CdHgS2 in No. 156 by PET-OMAD-S (machine-learned potential) => Hill-averaged shear modulus GH 14.85 GPa, Young's modulus (Voigt–Reuss–Hill average) 41.11 GPa, C11 80.73 GPa, C12 53.32 GPa, C13 43.26 GPa, C33 92.84 GPa
Ir2Sb in No. 225 by MACE-MPA-0 (machine-learned potential) => Hill-averaged shear modulus GH 55.16 GPa, Young's modulus (Voigt–Reuss–Hill average) 150.2 GPa, C11 238.6 GPa, C12 152.0 GPa, C44 64.84 GPa, Poisson's ratio (Voigt–Reuss–Hill average) 0.362